Simulation summary

1. Zr3Fe2Si4 (#12), (010) surface, 3.9 Å thick: DFT (PBEsol) electronic density of states near the Fermi level (within about 0.2 eV) 0.799 states/eV per atom
2. IrNiCuS4 (#74), aluminum substitutional on iridium, 1-in-4 replacement: HSE06 hybrid DFT (remark: doubtful: the average over energy may be far from the value at the Fermi level itself, and can even change the other way) electronic density of states near the Fermi level (within about 0.4 eV) 0.166 states/eV per atom
3. Al3Ga3InAs7 (#160), neutral aluminum-on-arsenic antisite (site 3 of 7), 42-atom supercell: r2SCAN meta-GGA (remark: doubtful: the moment doesn't fit the electron count, so bands are partly filled on this k-mesh) net magnetic moment of the simulation cell (spin only) 1 Bohr magnetons, largest on-site spin moment 0.135 Bohr magnetons
4. SnCa2S4 (#55), neutral missing tin atom, 28-atom cell, μi = μi(pure element): HSE06 hybrid DFT (remark: doubtful: it includes the strain energy of another functional's geometry) energy of formation 6.79 eV